Co4Pt5Ni4 (I4/m) by DFT (PBEsol) → transverse speed of sound in a polycrystal 2.632 km/s, elastic Debye temperature 378.9 K
ReOF2 (C2/m), free-standing 2D crystal, 2 layers by r²SCAN+rVV10 (remark: doubtful) → work function 7.15 eV
Cs4HF2Br (Pmmm) by hybrid DFT (HSE06) → electron effective mass 0.63 m_e
V9Mo (C2/m) by PET-MAD-S 1.6 (machine-learned potential) → bulk modulus 137 GPa